Computed values

We ran DFT-PBEsol on N5 Ti2 V1 Zr2 (space group R3m) and found that its formation energy per atom is -1.75 eV atom⁻¹. We ran DFT (LDA) on In2Al4P3As3 (space group Cm) (remark: doubtful: it includes the strain energy of another functional's geometry) and found that its formation energy per atom is -0.42 eV atom⁻¹.